Computed values

ωB97M-V//PBE0-D3(BJ) predicts that gaseous Ni(dmap)2 (dmap: 1-dimethylamino-2-propoxo) (remark: a ground state's spin is unsure) has a ΔE_ST (E_T − E_S) of 16.0 kJ/mol. r²SCAN-D4//PBE0-D3(BJ) gives gaseous Cr(PF3)5 a ΔE_ST (E_T − E_S) of 41.5 kJ/mol.